Calculated properties

At the DFT (r2SCAN) level, Sr6As3ICl2 in No. 12 shows a mh* (harmonic average over directions) of 0.719 m_0, a highest zone-center phonon frequency of the computed cell of 181.1 cm^-1 and an alloy formation enthalpy from the R-3m parent compounds Sr2AsCl and Sr2AsI of 15.64 meV/atom.
According to r2SCAN+D3(BJ), Cs2ScAlTe4 in C2 has a mh* (harmonic average over directions) of 0.983 m_0 and a highest zone-center phonon frequency of the computed cell of 341.8 cm^-1.
At the DFT-PBEsol level, ordered Sc0.6In0.4N in No. 12 (remark: doubtful) shows a mh* (harmonic average over directions) of 0.800 m_0.
According to DFT (LDA), RbGeP in R3m has a mh* (harmonic average over directions) of 0.177 m_0, a Voigt–Reuss–Hill shear modulus of 27.41 GPa, an E_Hill of 67.34 GPa, a single-crystal elastic constant C11 of 82.10 GPa and a single-crystal elastic constant C12 of 22.05 GPa.
According to DFT (r2SCAN), CaCdO2 in No. 166 has a mh* (harmonic average over directions) of 0.822 m_0.
According to DFT (LDA), Ge3SeTe2 in No. 156 (remark: doubtful) has a mh* (harmonic average over directions) of 0.155 m_0.
At the DFT-PBEsol level, LuBiO2S in No. 156 shows a mh* (harmonic average over directions) of 0.601 m_0, a Voigt–Reuss–Hill shear modulus of 55.21 GPa, an E_Hill of 143.6 GPa, a single-crystal elastic constant C11 of 179.0 GPa and a single-crystal elastic constant C12 of 90.27 GPa.
According to r2SCAN+D3(BJ), Ga2Si2O7 in No. 12 has a mh* (harmonic average over directions) of 1.603 m_0.
According to DFT (r2SCAN), Li2YSbTeSe3 in Pm has a mh* (harmonic average over directions) of 0.336 m_0, a highest zone-center phonon frequency of the computed cell of 272.3 cm^-1 and an alloy formation enthalpy from the P2/m parent compounds Li2YSbTe4 and Li2YSbSe4 of 19.70 meV/atom.
According to hybrid DFT (HSE06), MgCdZn2S4 in Cm has a mh* (harmonic average over directions) of 0.513 m_0, a Voigt–Reuss–Hill shear modulus of 25.77 GPa, an E_Hill of 68.45 GPa, a highest zone-center phonon frequency of the computed cell of 350.3 cm^-1, an alloy formation enthalpy from the Cm parent compounds CdZnS2 and MgZnS2 of 1.040 meV/atom and a Hill-averaged Poisson ratio of 0.328.
At the DFT-PBEsol level, Ag2Hg2Sc2TeS5 in No. 1 (remark: doubtful) shows a mh* (harmonic average over directions) of 0.498 m_0.
According to SCAN, Rb2InLaS4 in No. 10 has a mh* (harmonic average over directions) of 0.714 m_0.
According to optB88-vdW, Ag2AsPN4 in No. 82 (remark: doubtful) has a mh* (harmonic average over directions) of 1.468 m_0.
At the WC level, PbBiF5 in C2/c (remark: doubtful) shows a mh* (harmonic average over directions) of 0.578 m_0.
According to rVV10, LiZnAs in No. 166 has a mh* (harmonic average over directions) of 0.145 m_0.
According to DFT (r2SCAN), Cd5ZnS5Se in P3m1 has a mh* (harmonic average over directions) of 0.401 m_0.